With DFT-PBEsol, we obtain for HfO2 (Pca2₁) doped with Ce at 6.25% of the cation sublattice (biaxially strained (-1%) (001) film, single Hf30Ce2O64 SQS, coherent polarization reversal through the tetragonal structure) (remark: the same calculation in r2SCAN+rVV10 missed its lab check; real films switch at far lower fields) an E_c,int from the path's maximum slope, forward direction of 15.7 MV/cm and a homogeneous-switching coercive field from the path's steepest slope, backward of 15.0 MV/cm. With DFT-r2SCAN, we obtain for polar orthorhombic Hf0.5Zr0.5O2 (space group 29) with cation-site Pb at 3.12% and compensating O vacancies on 1.56% of the O sublattice (stress-free, one SQS (Zr16Hf15PbO63), homogeneous switching, polar layers become spacers and spacers become polar) (remark: the same calculation in r2SCAN+rVV10 missed its lab check; another path to the same state is lower; real films switch at far lower fields) an E_c,int from the path's maximum slope, forward direction of 12.2 MV/cm and a homogeneous-switching coercive field from the path's steepest slope, backward of 10.8 MV/cm. With DFT-PBEsol, we obtain for HfO2 in the polar orthorhombic phase (space group Pca2_1, No. 29) with uncompensated V_O on 1.56% of O sites (unstressed, Hf32O63 simulation cell, uniform polarization switching through a tetragonal intermediate structure) (remark: the same calculation in r2SCAN+rVV10 missed its lab check; real films switch at far lower fields) an E_c,int from the path's maximum slope, forward direction of 18.1 MV/cm and a homogeneous-switching coercive field from the path's steepest slope, backward of 18.3 MV/cm. Calculations on polar orthorhombic (Pca21) Hf0.5Zr0.5O2 with Lu on 12.5% of the cation sites and Nb on 12.5% of the cation sites (stress-free, one quasi-random Hf12Zr12Lu4Nb4O64 cell, uniform polarization reversal with oxygen crossing the cation planes, through Pbcm) with r²SCAN+rVV10 (remark: this method missed its lab check; real films switch at far lower fields) yield an E_c,int from the path's maximum slope, forward direction of 15.3 MV/cm and a homogeneous-switching coercive field from the path's steepest slope, backward of 15.6 MV/cm. With DFT (LDA), we obtain for polar orthorhombic (Pca21) Hf0.5Zr0.5O2 with Gd on 6.25% of the cation sites and compensating vacancies on 1.56% of the O sites ((001) film at -1% biaxial strain, one quasi-random Hf15Zr15Gd2O63 cell, uniform polarization reversal through the tetragonal structure) (remark: the same calculation in r2SCAN+rVV10 missed its lab check; real films switch at far lower fields) an E_c,int from the path's maximum slope, forward direction of 9.4 MV/cm and a homogeneous-switching coercive field from the path's steepest slope, backward of 5.8 MV/cm. With DFT-PBEsol, we obtain for ZrO2 (Pca2₁) doped with Ti at 18.8% of the cation sublattice (zero stress, one Zr26Ti6O64 SQS supercell, coherent switching path through the t-phase) (remark: the same calculation in r2SCAN+rVV10 missed its lab check; real films switch at far lower fields) an E_c,int from the path's maximum slope, forward direction of 8.5 MV/cm and a homogeneous-switching coercive field from the path's steepest slope, backward of 8.0 MV/cm. With r²SCAN+rVV10, we obtain for polar orthorhombic Hf0.5Zr0.5O2 (space group 29) with cation-site Sr at 6.25% and compensating O vacancies on 3.12% of the O sublattice (fully relaxed, one Hf15Zr15Sr2O62 SQS, uniform shift-across (SA) switching path through Pbcm, O passing through the cation planes) (remark: this method missed its lab check; real films switch at far lower fields) an E_c,int from the path's maximum slope, forward direction of 16.9 MV/cm and a homogeneous-switching coercive field from the path's steepest slope, backward of 17.2 MV/cm. Calculations on ZrO2 (Pca2₁) doped with Ge at 6.25% of the cation sublattice (biaxially strained (-2%) (111) film, single Zr30Ge2O64 SQS, coherent polarization reversal through the tetragonal structure) with DFT-PBEsol (remark: the same calculation in r2SCAN+rVV10 missed its lab check; real films switch at far lower fields) yield an E_c,int from the path's maximum slope, forward direction of 9.7 MV/cm and a homogeneous-switching coercive field from the path's steepest slope, backward of 10.6 MV/cm. Calculations on wurtzite AlN with La on 16.7% of the cation sites ((0001) film at +2% biaxial strain, one quasi-random Al40La8N48 cell, uniform polarization reversal through the layered hexagonal structure) with DFT-PBEsol (remark: the same calculation in r2SCAN+rVV10 missed its lab check; real films switch at far lower fields) yield an E_c,int from the path's maximum slope, forward direction of 26.8 MV/cm and a homogeneous-switching coercive field from the path's steepest slope, backward of 25.4 MV/cm. With DFT-PBEsol, we obtain for polar orthorhombic (Pca21) ZrO2 with Gd on 6.25% of the cation sites and compensating vacancies on 1.56% of the O sites ((001) film at +3% biaxial strain, one quasi-random Zr30Gd2O63 cell, uniform polarization reversal with oxygen crossing the cation planes, through Pbcm) (remark: the same calculation in r2SCAN+rVV10 missed its lab check; real films switch at far lower fields) an E_c,int from the path's maximum slope, forward direction of 15.3 MV/cm and a homogeneous-switching coercive field from the path's steepest slope, backward of 14.2 MV/cm. Calculations on polar orthorhombic (Pca21) HfO2 with uncompensated vacancies on 1.56% of the O sites ((001) film at -2% biaxial strain, Hf32O63 cell, uniform polarization reversal through the tetragonal structure) with DFT-r2SCAN (remark: the same calculation in r2SCAN+rVV10 missed its lab check; real films switch at far lower fields) yield an E_c,int from the path's maximum slope, forward direction of 19.8 MV/cm and a homogeneous-switching coercive field from the path's steepest slope, backward of 19.9 MV/cm. Calculations on polar orthorhombic Hf0.5Zr0.5O2 (space group 29) with cation-site Sc at 6.25% and compensating O vacancies on 1.56% of the O sublattice (biaxially strained (-3%) (111) film, single Hf15Zr15Sc2O63 SQS, coherent polarization reversal through the tetragonal structure) with r²SCAN+rVV10 (remark: this method missed its lab check; probably an upper bound; real films switch at far lower fields) yield an E_c,int from the path's maximum slope, forward direction of 7.3 MV/cm and a homogeneous-switching coercive field from the path's steepest slope, backward of 7.9 MV/cm.